Calculated properties

We ran DFT-r2SCAN on interstitial B at the coincidence interface of Si-terminated CoSi2(111) with bcc Ta(110) (most stable site, one solute atom per 1.22 nm², matched at 5:8 surface cells, rotated by 24.7°, Ta strained by 0.5% and -1.5%) (remark: an idealized interface, with no sites tried inside the Ta) and found that its shortest B-Co distance from the solute is 2.00 Å, its shortest B-Si distance from the solute is 2.07 Å, its shortest B-Ta distance from the solute is 2.15 Å, its Bader charge of the B solute is -1.35 e and its Voronoi volume of the B solute is 10.2 Å³.
When gaseous CoH(CO)2 (name: dicarbonylhydridocobalt) is calculated with binary-encounter-Bethe (BEB) theory on G0W0 levels//ωB97X-D3(BJ) (remark: not checked against measurements), the peak total electron-impact ionization cross section is 10.3 Å² and the electron energy at the peak of the ionization cross section is 100 eV.
We ran r2SCAN ΔSCF on r2SCAN+rVV10 geometries on a surface Hf atom (bonded to 4 O and 2 F, and to Br of the adsorbate; 0.9 Å below the adsorbate-free surface's top heavy atom) beside reacted HBr (split into Br (on Hf) and H (on O)) on fluorinated (001)-oriented m-HfO2 slab with 7.6 bridge-bonded F atoms per nm² (coverage 0.95 per nm²) (remark: its lab check passed, but had no case like this; one of several forms of this termination; the surface is metastable, as it has a lower form; other products may be lower; less sure for a transition metal in a compound) and found that its core-level Hf 4f7/2 binding-energy shift (relative to the substrate's own line) is 0.46 eV, its initial-state part of the Hf 4f7/2 shift (relative to the substrate's own line) is 0.28 eV and its final-state (screening) part of the Hf 4f7/2 shift (relative to the substrate's own line) is 0.18 eV.
When oxygen interstitial close to the amorphous HfO2/amorphous In2O3 interface (3.1 Å into the amorphous HfO2 from interface 1, bonded to 3 Hf at charge 0, bonded to 3 Hf at charge -2, Fermi level at the VBM of amorphous In2O3, against O2 molecules) is calculated with DFT-HSE06 (remark: one site in one model; includes a wider rearrangement of the stack; the defect moves or rebonds away from this site; not converged with the cell's size; its depth differs with its charge; not checked against measurements), the formation energy (charge -2) is 2.75 eV.
We ran r2SCAN on r2SCAN+rVV10 geometries on 2H-MoSe2 (P63/mmc) with Hf on 4.17% of the Mo sites (6.7×10²⁰ cm⁻³) (bulk layered crystal, periodic array of neutral dopants, at the undoped r2SCAN+rVV10 lattice, no spin-orbit coupling) (remark: not checked against measurements; one dopant per cell can't show mixed charge states) and found that its number of free holes per dopant is 2.
When the defect pair of silicon and off-center fluorine, each replacing one ruthenium atom, in Ru [P6_3/mmc, No. 194] (96-site supercell, 2.91 Å apart, on lattice sites 2.71 Å apart, sharing 1 host neighbour, F beside 3 Ru) is calculated with PBEsol on rescaled r2SCAN geometries (remark: the same calculation in r2SCAN missed its lab check on indium's pairs in Cu and Ag; may include binding to the vacancy beside F; the interaction reaches far, so further shells and periodic images may matter), the binding energy (positive if they attract) is 0.329 eV.
When the reaction hfac* + HI* → Hhfac* + I* on Cu(111) (Hhfac: hexafluoroacetylacetone (enol), hfac: hexafluoroacetylacetonate) is calculated with RPBE//rev-vdW-DF2 (remark: the path may rise further; only an estimate, as no saddle converged), the activation barrier from the separately adsorbed reactants is 0.49 eV.
We ran DFT-r2SCAN on an O atom (bonded to 2 In and 1 Ga; 1.63 Å from the defect) at interstitial H (charge +1; as a hydroxyl; nearest metals In at 2.6 Å, In at 2.6 Å, Ga at 2.6 Å, Ga at 2.7 Å and In at 3.0 Å) in amorphous mixed oxide of indium, gallium and zinc in the atomic proportions 3:2:1 (remark: not checked against measurements; a learned potential made the glass; without the cell's charged background, about 0.2 eV higher per unit of positive charge; with the core hole its sign may differ) and found that its initial-state O 1s binding-energy shift (relative to its element's mean in the defect-free film) is 0.12 eV and its initial-state O 1s binding-energy shift (relative to the same atom without the defect) is 0.45 eV.
We ran PBE0-D3(BJ)//ωB97X-D3(BJ) on the gas-phase protolysis Al(CH3)2Cl + H2O2 → Al(CH3)(OOH)Cl + CH4 and found that its reaction enthalpy at 298 K is -141.6 kJ/mol.
When the reaction Ir(hfac)* + O* → Ir(CF3C(O)CC(CF3)O)* + OH* on Ir(100) (hfac: hexafluoroacetylacetonate) is calculated with RPBE//rev-vdW-DF2, the activation barrier from the separately adsorbed reactants is 0.87 eV.
We ran LAK ΔSCF on r2SCAN geometries on an N atom (bonded to 5 Ti at 1.96 to 2.11 Å; 2.2 Å from the defect's centre; 1.1 Å into the electrode from the electrode's outer plane that the polarization points towards) at a Ti vacancy (2.3 Å into the electrode from the electrode's outer plane that the polarization points towards) in a stack of TiN(111)/orthorhombic Hf0.5Zr0.5O2/TiN(111) stack with 5.6 additional O atoms per nm² (remark: atoms' shifts narrowly missed their lab check; one small model of the interface; the oxide has a head-to-head domain wall) and found that its core-level N 1s binding energy (from the Fermi level, calibrated to one measured line) is 397.01 eV and its core-level N 1s binding-energy shift (relative to the mean line inside the electrode without the defect) is 0.11 eV.
We ran rev-vdW-DF2//r2SCAN+rVV10 on the etch step (*Ge)2GeBr2 + HCl(g) → (*Ge)GeBr2Cl + *GeH (HCl breaking the Ge-Ge back bond; once the site has reacted with 1 Br2) on Br/Ge(100)-(2×1) with Br-Ge-Ge-Br dimers (1.28 nm² cell) (remark: not checked against measurements; includes the strain of a crowded layer; one ligand starts as a bridge to another atom) and found that its adsorption energy before reaction (negative if bound) is -0.19 eV.